Calculations on TlSn$_2$SbO$_8$ (space group Cmmm, #65) with r²SCAN + spin-orbit coupling yield a spin splitting ΔE$_{VB}$ of 0.00 meV, a spin-splitting parameter α of the valence band of 0.00 eV Å, a conduction band spin-splitting energy of 0.00 meV and a spin-splitting coefficient α$_{CB}$ of 0.00 eV Å. With r²SCAN shifted to the HSE06 gap, we obtain for Cs$_2$PrNpO$_6$ (space group Fm-3m, #225) a direct absorption edge (α = 10 μm⁻¹) of 3.98 eV, an optical absorption coefficient for vertical transitions at a wavelength of 589 nm of 0.00 per μm and an ideal solar conversion efficiency of a 0.5 micron thick PV cell without phonon-assisted absorption of 1.3 %.